1. As5Ga8P3 (space group P2, monoclinic): HISS calculated largest energy gap near the Fermi level 2.294 eV, calculated gap between the highest occupied and lowest unoccupied levels 2.294 eV